Calculated properties

4H-SiC, Ca(Si) center, 4H polytype, charge -1, spin 1/2, on the quasi-cubic site of Si, about Cs symmetry, nucleus: Ca with 5 C at 2.23 to 2.95 Å, part of the defect, 2.23 Å from the atom with the most spin / hybrid DFT (HSE06) / quadrupole coupling eQVzz/h of ⁴³Ca -3.11 MHz / field-gradient asymmetry η 0.22 / net spin on the atom (in its Voronoi cell) 0.067 electrons / net s spin on the atom (in its PAW sphere) 0.002 electrons / net p spin on the atom (in its PAW sphere) 0.015 electrons / net d spin on the atom (in its PAW sphere) 0.049 electrons
ZnS (F-43m), substitutional Ca on the Zn site at the (111) intrinsic stacking fault, charge 0 / DFT (r2SCAN) / Bader charge of Ca (on the site nearest the fault plane) 1.50 e / distance from Ca to its nearest atom (on the site nearest the fault plane) 2.622 Å / Bader charge of Ca (far from the fault) 1.50 e / distance from Ca to its nearest atom (far from the fault) 2.62 Å / relaxation volume (far from the fault) 18.7 Å³
decomposition of surface-bound SiH₃Cl to surface-bound SiH₃ and Cl on Si-terminated NbSi₂(10-12) bearing an Cl precoverage of 9.1 per nm², 1.53 nm² cell / rev-vdW-DF2 (remark: this method missed its lab check on clean surfaces' barriers; the layer has a lower arrangement that the search missed; the barrier may be too high, as the path starts above the reactants' lowest state; the surface itself rearranges; counts from the reactant's rearranged layer; the top may be too high, as its layer is in a higher form than the reactant's; the search may have missed a lower arrangement of the layer; may include a further rebuilding of the surface) / energy of the transition state relative to the gas-phase reactant 2.18 eV
5-layer stack of InSe in AbbA CaaC AbbA BccB CaaC stacking, sites lettered from the bottom, anions in capitals / r2SCAN+rVV10 (remark: not checked against measurements) / mean electrostatic potential at layer 2's atoms minus layer 1's (from the bottom) 16.8 mV / electron transfer upward from layer 1 to layer 2 -0.46 ×10¹² cm⁻² / mean electrostatic potential at layer 3's atoms minus layer 2's (from the bottom) -0.4 mV / electron transfer upward from layer 2 to layer 3 0.31 ×10¹² cm⁻² / mean electrostatic potential at layer 4's atoms minus layer 3's (from the bottom) -1.7 mV / electron transfer upward from layer 3 to layer 4 0.31 ×10¹² cm⁻²
a-GaZnO (Ga:Zn = 2:1), O atom (bonded to 2 Ga and 2 Zn; to 2 Ga and 1 Zn without the defect; 3.05 Å from the defect) at interstitial H (charge -1; as a hydroxyl; nearest metals Ga at 2.5 Å, Ga at 2.5 Å, Ga at 2.6 Å, Ga at 3.0 Å and Ga at 3.1 Å) / DFT (r2SCAN) (remark: such values missed their lab check; a learned potential made the glass; metals trap two of the electrons; includes a lasting rearrangement of the glass) / quadrupole coupling C_Q of ¹⁷O 3.28 MHz / field-gradient asymmetry η 0.81
HI adsorbed on Ir(111) precovered with 2.5 Me-amd per nm², 1.61 nm² cell, Me-amd: N,N'-dimethylacetamidinate / r2SCAN+rVV10//rev-vdW-DF2 (remark: the same calculation in rev-vdW-DF2 missed its lab check on clean surfaces; an adsorbed state may be short-lived; the clean surface's cell may differ in width; it binds differently on the clean surface) / change in adsorption energy from the clean surface (positive if weaker) 0.19 eV
Cu (Fm-3m), brittle cleavage on a (111) plane containing an interstitial hydrogen layer, 2.01 H per nm² or 1 per 9 primitive cells of the plane, neutral cell, cut between atomic planes 2.06 Å apart / r2SCAN+rVV10 on r2SCAN geometries (remark: not checked against measurements) / change in the rigid work of separation per H atom (from the pure crystal's) -0.64 eV / peak traction (in rigid separation, estimated at r2SCAN's peak opening) 23.0 GPa / relative change in the peak traction (from the pure crystal's, estimated at r2SCAN's peak opening) -4.4 %
cleavage of SiH₃CH₃* into SiH₂CH₃* + H* on a CoSi₂(111) slab terminated by Si and pre-covered by 5.4 CH₃ per nm², 1.12 nm² cell / harmonic transition-state theory on rev-vdW-DF2 (remark: this method missed its lab check on clean surfaces' barriers; the surface itself rearranges; DFT didn't follow the whole path) / log10 of the forward rate constant in s⁻¹ (200 °C) 6.6 / log10 of the forward rate constant in s⁻¹ (300 °C) 7.5 / log10 of the forward rate constant in s⁻¹ (400 °C) 8.2 / log10 of the backward rate constant in s⁻¹ (300 °C, per site at unit coverages) 1.2 / log10 of the reaction probability per collision from the gas (300 °C, if the layer doesn't block it) -4.7
S substituting for Cu at the metastable form of the Σ5 (310)[001] symmetric tilt grain boundary in θ-CuAl2, one solute atom per 0.91 nm² / DFT (r2SCAN) (remark: not checked against measurements) / free-surface segregation energy from its most stable form, off the lattice sites beside an empty Cu site, in bulk CuAl2 (negative if bound) (solute left where the cleavage finds it) -2.14 eV
α-cristobalite SiO2(101) with 4.9 single silanols per nm², band of the symmetric C-H stretch of CH3 bonded to Si (3 modes per cell) at the reacting site before the step O-SiMe3* + Si2Cl6 → O-Si(SiCl3)Cl2* + SiMe3Cl (earlier: SiMe3(NMe2) binds at O-H and loses NMe2 as HNMe2; SiCl3 = trichlorosilyl), 1.6 nm² cell / DFT (PBEsol) (remark: not checked against measurements; rough, from few k-points) / infrared intensity (per cell, summed over both in-plane directions) 6.9 km/mol
m-ZrO₂, Ag(Zr) center, charge +2, spin 1/2, about C1 symmetry, nucleus: Zr with 7 O at 2.03 to 2.28 Å, 2.17 Å from the atom with the most spin / PBEsol on HSE06 geometries (remark: a lower, rearranged state exists) / quadrupole coupling eQVzz/h of ⁹¹Zr -22.9 MHz / net spin on the atom (in its Voronoi cell) -0.010 electrons
a-InZnO (In:Zn = 2:1), O atom (bonded to 2 In and 2 Zn; 2.78 Å from the defect) at an O vacancy with one H 3.3 Å away (charge -1; as H on metal; the missing O was bonded to 3 In and 1 Zn; the metals nearest to the vacant site are In at 1.8 Å, In at 1.9 Å, In at 2.0 Å, In at 3.4 Å and In at 3.5 Å) / HSE06 on r2SCAN geometries (remark: such values missed their lab check; a learned potential made the glass; metals trap two of the electrons, and in HSE06 such forms are almost never as stable as charge +1) / quadrupole coupling C_Q of ¹⁷O -2.62 MHz
SiO2 on Si0.75Ge0.25(001) strained to Si, Si atom (bonded to 3 O at 1.63 to 1.65 Å and 1 Si at 2.52 Å; 1.3 Å from the defect's centre; 4.7 Å into the amorphous SiO2 from the interface) at an O vacancy (charge 0; 5.6 Å into the amorphous SiO2 from the interface) in a stack / HSE06 ΔSCF (remark: atoms' shifts narrowly missed their lab check; one small model of the interface; the alloy is an ordered stand-in; the frozen core made Si's shifts 12% too large in test molecules) / core-level Si 2p binding-energy shift (relative to the same atom without the defect) -0.59 eV
a-GaZnO (Ga:Zn = 5:1), O atom (bonded to 2 Ga and 1 Zn at 1.85 to 1.95 Å), defect-free, quenched sample 6 / LAK on r2SCAN geometries (remark: such values missed their lab check; a learned potential made the glass) / quadrupole coupling C_Q of ¹⁷O 5.34 MHz
vitreous Sc₂O₃, one H2 molecule, at one cell's lowest site, centred 2.11 Å from the nearest atom of the undisturbed glass, closest contact H to O 2.06 Å / PBE0-D3(BJ) on r2SCAN+rVV10 geometries (remark: not checked against measurements; a learned potential made the glass; bonds of the glass change; for the intact gas, which may also react with the glass) / solution energy (from the free gas, negative if bound) 0.12 eV
a-InZnO (In:Zn = 1:2), In atom (with a share of the trapped electrons; neighbours O at 2.10, 2.15 and 2.34 Å; nearest metal In at 2.91 Å; 3.73 Å from the defect) at interstitial H (charge -1; as a hydroxyl; nearest metals Zn at 2.4 Å, In at 2.5 Å, Zn at 2.6 Å, In at 2.7 Å and Zn at 2.7 Å) / HSE06 on r2SCAN geometries (remark: such values missed their lab check, which had only other elements; a learned potential made the glass; it may ionize in a larger cell; metals trap two of the electrons, and in HSE06 such forms are almost never as stable as charge +1) / quadrupole coupling C_Q of ¹¹⁵In 329 MHz / field-gradient asymmetry η 0.53
Ni₂Si (Pnma), lanthanum diffusion via vacancies, on Ni's site, paired with a vacancy of Ni, axes b < a < c / RPBE on r2SCAN geometries (remark: not checked against measurements; the host rearranges differently round the pair and the lone vacancy; in the lowest pair an atom of Si has filled the Ni vacancy and left its own site empty) / solute-vacancy binding energy (positive if they attract) 1.32 eV
W_2 cluster on the clean InP(110) surface, lowest form found, including any reaction with the surface / r2SCAN+rVV10 (remark: an atom lies within the surface; the lowest form lies wholly beneath the top layer; it reacts with the surface, and a lower structure may well be missing) / shortest W-W distance within the cluster 2.44 Å / net Bader charge on the cluster 1.66 e
thermal Ni(CH2CHCH2)Cp/HCOOH ALD of Ni on Ni(111), doses: 10 Pa for 2 s then 100 Pa for 10 s, with 5 s purges / a mean-field microkinetic model on optB88-vdW//rev-vdW-DF2 (worse than guessing on published processes) (remark: this model missed its lab check; the model has no sink for the precursor's carbon, so any that stays limits growth; self-limited growth) / net Ni growth per cycle (400 °C) 2.3 atoms/nm²
adsorbate-free monoclinic HfO₂(-111), band of the rock of CH3 bonded to Si (the 2nd highest in wavenumber of 3 such; one mode per cell) at the reacting site after the step SiMe2(NMe2)2 → SiMe2(NMe2)* + NMe2*, 1.3 nm² cell / rev-vdW-DF2 (remark: not checked against measurements; the product may have lower forms) / infrared intensity (per cell, field normal to the surface) 0.0 km/mol
a-InGaZnO₄ terminated by OH at an areal density of 6.9 nm⁻², band of the Al-O stretch of OH bonded to Al and Zn (mixed with the Al-O stretch of OH bonded to Al and In; one mode per cell) at the reacting site after the step O-AlCl2* + H2O → O-AlCl(OH)* + HCl (earlier: AlCl3 monomer binds at O-H and loses Cl as HCl), 1.2 nm² cell / DFT (PBEsol) (remark: such values missed their lab check in r2SCAN+rVV10; one small patch, and a learned potential made the glass; the product may have lower forms) / harmonic wavenumber 661 cm-1
amorphous In-Ga-Zn oxide (In:Ga:Zn = 2:3:1), O atom (bonded to 1 Ga and 2 Zn; 3.96 Å from the defect) at an O vacancy (charge +2; the missing O was bonded to 1 In and 2 Ga; nearest metals Ga at 2.0 Å, In at 2.0 Å, Ga at 3.0 Å, Ga at 3.1 Å and Ga at 3.5 Å) / DFT (r2SCAN) (remark: not checked against measurements; a learned potential made the glass; without the cell's charged background, about 0.2 eV higher per unit of positive charge; with the core hole its sign may differ) / initial-state O 1s binding-energy shift (relative to its element's mean in the defect-free film) -0.69 eV / initial-state O 1s binding-energy shift (relative to the same atom without the defect) 0.13 eV
acid dissociation [Pt(C₂O₄)(H₂O)₂] ⇌ [Pt(C₂O₄)(OH)(H₂O)]⁻ + H⁺ in water, ligand, in any protonation state: oxalate / ωB97M-V/SMD//B3LYP-D4 with 12 explicit outer waters (remark: this method missed its lab check; the method's mean absolute error on like measurements is 1.6 log units) / pKa at 25 °C 4.8 / standard Gibbs energy of reaction at 25 °C 27.1 kJ/mol
γ-InSe (R3m) with 3.12 at.% of the Se sublattice occupied by Br (5.3×10^20 cm^-3), bulk layered crystal, periodic array of neutral dopants, site beside 3 In (in its layer's upper half, along z), at the undoped r2SCAN+rVV10 lattice, site symmetry 3m, no spin-orbit coupling / r2SCAN on r2SCAN+rVV10 geometries (remark: not checked against measurements; another form is close in energy, and other methods may prefer it) / shift of the valence band edge on doping (aligned at the host's cores) -0.052 eV / spectral weight kept by the valence band edge 98 % / share of the valence band edge on Br 0.7 % / shift of the conduction band edge on doping (aligned at the host's cores) -0.065 eV / spectral weight kept by the conduction band edge 99 % / share of the conduction band edge on Br 1.1 %
initially pristine (10-10) surface of β-Si₃N₄ in which 2.3 nitrogen atoms per nm² have each been exchanged for 3 Br, 1.32 nm² cell / r2SCAN+rVV10 (remark: a rebuilt layer, which a real surface needn't reach) / mean Bader charge before the modification (surface Si bonded to 1 Br of the added atoms) 3.14 e / mean Bader charge after the modification (surface Si bonded to 1 Br of the added atoms) 3.10 e / mean length of the intact back bonds to N before the modification (surface Si bonded to 1 Br of the added atoms) 1.723 Å / mean length of the intact back bonds to N after the modification (surface Si bonded to 1 Br of the added atoms) 1.719 Å
tetragonal rutile SnO₂, Rh(Sn) center, charge 0, spin 1/2, about D2h symmetry, nucleus: Rh with 6 O at 1.97 to 2.01 Å, part of the defect and with the most spin / PBEsol on HSE06 geometries / net spin on the atom (in its Voronoi cell) 0.588 electrons
a-InGaO (In:Ga = 1:1), In atom (bonded to 5 O; 3.74 Å from the defect) at interstitial H (charge +1; as a hydroxyl; nearest metals Ga at 2.3 Å, Ga at 2.5 Å, In at 2.7 Å, In at 2.8 Å and Ga at 3.3 Å) / DFT (r2SCAN) (remark: such values missed their lab check, which had only other elements; a learned potential made the glass; includes a lasting rearrangement of the glass; the sign means little, as η is near 1) / quadrupole coupling C_Q of ¹¹⁵In 128 MHz / field-gradient asymmetry η 0.94
ZrSi₂ (Cmcm), gallium diffusing interstitially, axes c < a < b / DFT (r2SCAN) / Bader charge of Ga (in the lowest state) -0.28 e / magnetic moment of Ga (in the lowest state) 0 μB / relaxation volume (in the lowest state) 16.5 Å³ / shortest Ga-Si distance (in the lowest state) 2.35 Å / shortest Ga-Zr distance (in the lowest state) 2.66 Å
Ru (P6₃/mmc), interstitial H paired with interstitial N, 96-site supercell / DFT (r2SCAN) / H-N distance (in the most stable configuration found) 4.26 Å
amorphous In-Ga-Zn-O (In:Ga:Zn = 2:1:1), In atom (bonded to 6 O; 3.88 Å from the defect) at an O vacancy holding one H (charge -1; as H on metal; the missing O was bonded to 2 In and 1 Ga; nearest metals In at 2.0 Å, In at 2.1 Å, Ga at 2.1 Å, Zn at 2.7 Å and Zn at 3.2 Å) / DFT (r2SCAN) (remark: not checked against measurements; a learned potential made the glass; it may ionize in a larger cell; metals trap two of the electrons, and in HSE06 such forms are almost never as stable as charge +1; without the cell's charged background, about 0.2 eV higher per unit of positive charge; with the core hole its sign may differ) / initial-state In 1s binding-energy shift (relative to its element's mean in the defect-free film) 0.35 eV / initial-state In 1s binding-energy shift (relative to the same atom without the defect) 0.10 eV
Al (Fm-3m), iodine diffusing interstitially, at rest I takes a site of Al and pushes that atom out / PBEsol + harmonic transition-state theory on rescaled r2SCAN geometries and vibrations (remark: not checked against measurements; the small cell strains the interstitial, raising its energy; the small cell strains the saddle, raising its energy; one saddle of the network is mostly a move of host atoms, with an assumed prefactor; a lower path may have been missed; most of the impurity would be trapped at vacancies, so a measured diffusivity would be lower; reaching this path from the most stable site may cost more) / log10 of the diffusivity in m²/s (100 °C) -19.9 / log10 of the diffusivity in m²/s (400 °C) -14.7 / log10 of the diffusivity in m²/s (800 °C) -12.3 / activation energy of diffusion (Arrhenius slope at 400 °C) 0.87 eV / log10 of the diffusion prefactor D0 in m²/s (400 °C) -8.2
gaseous TeOF4, name: tetrafluorooxotellurium / G0W0@ωB97X-D3(BJ)//ωB97X-D3(BJ) (remark: not checked against measurements) / binding energy of occupied level 14 (counted from the highest, with levels of like energy grouped) 39.7 eV